Simulation summary

hexagonal SrAuZn [P-6m2] | r²SCAN | Im ε_inter at ħω = 0.5 eV 71 | Im ε_inter at ħω = 0.75 eV 25 | Im ε_inter at ħω = 1 eV 9.5 | Im ε_inter at ħω = 1.25 eV 6.7 | Im ε_inter at ħω = 1.5 eV 14 | Im ε_inter at ħω = 2 eV 13
tetragonal NiBi4 [P4/nbm] | r2SCAN+rVV10 | Im ε_inter at ħω = 0.5 eV 92 | Im ε_inter at ħω = 0.75 eV 66 | Im ε_inter at ħω = 1 eV 57 | Im ε_inter at ħω = 1.25 eV 41 | Im ε_inter at ħω = 1.5 eV 39 | Im ε_inter at ħω = 2 eV 30
tetragonal Y5Pt2As [I4/mcm] | r²SCAN | Im ε_inter at ħω = 3 eV 9.7 | Im ε_inter at ħω = 5 eV 8.7
Ca2CuAuAs2 [P-6m2] | r²SCAN | Im ε_inter at ħω = 0.5 eV 9.0 | Im ε_inter at ħω = 0.75 eV 7.1 | Im ε_inter at ħω = 1 eV 4.7 | Im ε_inter at ħω = 1.25 eV 4.1 | Im ε_inter at ħω = 1.5 eV 5.4 | Im ε_inter at ħω = 2 eV 17
monoclinic Nb2O3 [C2/c] | r²SCAN | Im ε_inter at ħω = 3 eV 9.5 | Im ε_inter at ħω = 5 eV 4.5
hexagonal Zr3Pt2AuZn3 [P-62m] | r²SCAN | Im ε_inter at ħω = 0.5 eV 85 | Im ε_inter at ħω = 0.75 eV 39 | Im ε_inter at ħω = 1 eV 24 | Im ε_inter at ħω = 1.25 eV 19 | Im ε_inter at ħω = 1.5 eV 23 | Im ε_inter at ħω = 2 eV 31
hexagonal GdCd3 [P6_3/mmc] | r²SCAN | Im ε_inter at ħω = 3 eV 9.8 | Im ε_inter at ħω = 5 eV 6.3
Sc3MoC3 [Cmcm] | r²SCAN | Im ε_inter at ħω = 3 eV 11 | Im ε_inter at ħω = 5 eV 8.2
monoclinic La2Pd2Cu [C2/m] | r²SCAN | Im ε_inter at ħω = 3 eV 12 | Im ε_inter at ħω = 5 eV 6.7
hexagonal Co3InGe2 [P6/mmm] | r²SCAN | Im ε_inter at ħω = 0.5 eV 59 | Im ε_inter at ħω = 0.75 eV 56 | Im ε_inter at ħω = 1 eV 32 | Im ε_inter at ħω = 1.25 eV 28 | Im ε_inter at ħω = 1.5 eV 23 | Im ε_inter at ħω = 2 eV 15
YTeS [Immm] | r2SCAN+rVV10 | Im ε_inter at ħω = 0.5 eV 0.02 | Im ε_inter at ħω = 0.75 eV 0.27 | Im ε_inter at ħω = 1 eV 1.6 | Im ε_inter at ħω = 1.25 eV 2.0 | Im ε_inter at ħω = 1.5 eV 1.6 | Im ε_inter at ħω = 2 eV 0.95
Hf3InC [Cmcm] | r²SCAN | Im ε_inter at ħω = 3 eV 11 | Im ε_inter at ħω = 5 eV 8.3